Simulation summary

When rock-salt YS (Fm-3m) is calculated with r2SCAN + Boltzmann transport with electron-phonon scattering (remark: this method missed its lab check), the resistivity due to electron-phonon scattering at 295 K is 23.6 μΩ-cm and the phonon-limited electron mean free path at 295 K, calculated as ρλ divided by the phonon-limited resistivity is 4.23 nm. When the aqueous cleavage of the Si-O bond of Si(OH)3-OSiH3 (a cluster model of SiO2) by NH3 (3 further explicit waters, etchant at 1 mol/L, associative path) is calculated with PBE0-D3(BJ)/SMD//B3LYP-D4 (remark: this method missed its lab check; the change with temperature is unreliable), the log10 of the Eyring rate constant per bond (s⁻¹) at 80 °C and 1 M etchant is -4.9. We ran DD-r2SCAN on Ag on Si's site in diamond cubic Si (Fd-3m) (in its lowest form at each charge) (remark: the spin is unsure) and found that its lowest eigenvalue of the elastic dipole tensor in charge state +1, with the Fermi level at the VBM (positive for lattice expansion) is -2.4 eV, its intermediate principal component of the defect elastic dipole in charge state +1, Fermi energy at the valence-band maximum, positive for a defect that expands the host is 6.0 eV and its largest elastic dipole eigenvalue at charge +1, Fermi energy at the valence-band maximum (positive if the lattice expands) is 6.0 eV. We ran DFT-r2SCAN on Cu on Ta's site in amorphous Ni50Ta50 (mean over sites) (remark: not checked against measurements; a learned potential made the glass; only 2 sites gave a value; sites were chosen for an easy hop of the host's atom) and found that its binding energy to a neighboring Ta vacancy (positive = attractive) is -0.35 eV and its hopping barrier to a neighbouring vacant Ta site is 0.37 eV. When tricarbonyl(1,3-cyclohexadiene)ruthenium adsorbed on a full inhibitor layer of bis(dimethylamino)dimethylsilane (bound by SiMe2(NMe2)2 + H* → SiC4H12N* + C2H7N; 2.1 per nm²), less one molecule per cell, on amorphous SiO2 with 4.1 OH/nm² (supercell area 1.45 nm², p_gas = 10 Pa) is calculated with transition-state theory on ωB97M-V//r2SCAN+rVV10 (remark: not checked against measurements; one patch of a glass that a learned potential made; the reference layer relaxed to a lower form; the slab has a lower form; with estimated vibrations), the log10 of the fractional coverage of physisorbed or chemisorbed intact molecules in equilibrium with the gas at 250 °C, not counting reactions is -7.5. When an isolated system of one neutral germanium atom and one neutral iridium atom (lowest electronic state found, unrestricted calculation) is calculated with scalar-relativistic Hartree-Fock (remark: unlike r2SCAN's), the N_α − N_β at R = 0.9 Å is 3 and the N_α − N_β at R = 1 Å is 3. We ran one-shot HSE06 on r2SCAN+rVV10 orbitals and geometries on a freestanding (100)-oriented antipolar Pbca ZrO2 thin film with a thickness of 3 cation layers (indices in the a, b, c = 10.1, 5.3, 5.1 Å setting, adsorbate-free) (remark: not checked against measurements) and found that its total energy of the corresponding bulk phase relative to the bulk m-phase (P21/c) is 54.5 meV per cation. When Sr2Pt2In (C2/c, no. 15) (r2SCAN-optimized geometry with lattice parameters b < c < a) is calculated with DFT-HSE06, the ρ_0λ from the directionally averaged conductivity in the constant-mean-free-path approximation is 40.7 ×10⁻¹⁶ Ω m². When Na on pristine free-standing 1L h-BN (single atom) (saddle-point geometry for through-sheet diffusion) is calculated with r2SCAN+rVV10, the ΔE_def(sheet) is 10.34 eV. We ran LAK on r2SCAN geometries on a Zn atom (neighbours O at 1.94, 2.10, 2.10, 2.11 and 2.19 Å; H at 1.89 Å; nearest metal Zn at 2.84 Å; 1.89 Å from the defect) at interstitial H (charge 0; as H on metal; nearest metals Zn at 1.7 Å, Zn at 1.9 Å, Zn at 2.7 Å, In at 3.0 Å and Zn at 3.1 Å) in a-InGaZnO (In:Ga:Zn = 3:1:2) (remark: a learned potential made the glass; the structure isn't a minimum in HSE06; the isotropic part lacks core polarization; this form is never the stable one in HSE06) and found that its zinc-67 isotropic hyperfine constant is -16.3 MHz, its smallest-magnitude principal value of the ⁶⁷Zn hyperfine tensor is -6.4 MHz, its ⁶⁷Zn hyperfine tensor eigenvalue of second-largest magnitude is -20.1 MHz and its zinc-67 principal hyperfine parameter A of largest magnitude is -22.3 MHz. We ran r2SCAN on HSE06 geometries on interstitial N (N(i)) in monoclinic gallia (charge 0, spin 1/2, about C1 symmetry, nucleus: O with 3 Ga at 1.83 to 1.94 Å, 2.88 Å from the atom with the most spin) (remark: in a test radical the isotropic part was over 25% off the all-electron value) and found that its isotropic ¹⁷O HFCC is -6.69 MHz and its ¹⁷O axial hyperfine parameter b with A∥ = a + 2b is -2.53 MHz. When one CO2 molecule in a-C:H (36 at.% H, C96H54) is calculated with transition-state theory on rev-vdW-DF2 on r2SCAN+rVV10 geometries (remark: not checked against measurements; the glass is a bond-switching model; may hold only below about 10^4 Pa; for the intact gas, which may also react with the glass; uncertain by an order of magnitude or more; a real film may be far more permeable), the median log10 gas permeability over 5 cells (mol·m⁻¹·s⁻¹·Pa⁻¹, dilute limit, 25 °C) is -50.2.